compound, case, functional, remark, transition level above valence band of Al0.25Ga0.75N (+1/-1) [eV]
Ga on Si's site near the interface of Si3N4 on the polar faces of Al0.25Ga0.75N, "2.8 Å into the amorphous Si3N4 from interface 2, the N face, (000-1), of Al0.25Ga0.75N against Si3N4, at a site bonded to 4 N", HISS, one site in one model; involves a charge at which the stack's own anions bond to each other; not converged with the cell's size; the same calculation in HSE06 missed its lab check, 2.17